{"formula": "Cu2TlInSe4", "sg": "I-4", "xc": "HSE06", "remark": "doubtful: it includes the strain energy of another functional's geometry", "alloy formation enthalpy from the I-42d parent compounds CuInSe2 and CuTlSe2 [meV atom⁻¹]": 1.607}